DFT-LDA gives In5Ga3O12 in P1, No. 1 (remark: doubtful: it includes the strain energy of another functional's geometry) an enthalpy of mixing ΔH_mix from the Pbcn end members In2O3 and Ga2O3 of 12.83 meV per atom.